Simulation summary

YPdAlSi₂ (space group I-4m2) | r2SCAN meta-GGA | theoretical electronic band gap 0.00 eV
Mg₂SnO₄ (magnesium orthostannate) (space group Pbam) | r2SCAN meta-GGA | theoretical electronic band gap 3.75 eV